[r2SCAN meta-GGA] wurtzite GaN, beryllium interstitial defect next to gallium-site scandium, q = +2, point group Cs: mean distance from Be to 3 N neighbours (for the defect's Be) = 1.660 Å, net spin moment = 0 μB